Computed values

At the DFT (LDA) level, Pca2₁ HfO$_2$ with 12.5% La on cation sites, compensated by vacancies on 3.12% of O sites (lattice-matched to the polar phase's (001) plane under +2% biaxial strain, own minimum-energy orientation, cation disorder from a single Hf$_{28}$La$_4$O$_{62}$ SQS) (remark: not checked against measurements; the polar phase is strongly distorted) shows an energy relative to the polar orthorhombic Pca2_1 film of -13.0 meV per formula unit.

According to DFT (PBEsol), antipolar orthorhombic (Pbca) ZrO2 with Ce on 12.5% of the cation sites (clamped to the polar phase's (001) plane at -2% biaxial strain, in its own lowest orientation, one quasi-random Zr28Ce4O64 cell) (remark: not checked against measurements) has an energy relative to the polar orthorhombic Pca2_1 film of -29.4 meV per formula unit.

At the DFT (LDA) level, Hf$_{0.5}$Zr$_{0.5}$O$_2$:Sr (3.12 cat%) in the monoclinic P21/c phase with compensating V_O on 1.56% of sites (lattice-matched to the polar phase's (111) plane under +2% biaxial strain, own minimum-energy orientation, cation disorder from a single Zr$_{16}$Hf$_{15}$SrO$_{63}$ SQS) (remark: not checked against measurements) shows an energy relative to the polar orthorhombic Pca2_1 film of -7.1 meV per formula unit.

According to DFT (r2SCAN), t-phase ZrO$_2$ (space group P42/nmc) (in-plane lattice fixed to the polar phase's (011) plane at +1% biaxial strain, most stable orientation of this phase) (remark: the same calculation in r2SCAN+rVV10 missed its lab check) has an energy relative to the polar orthorhombic Pca2_1 film of 38.5 meV per formula unit.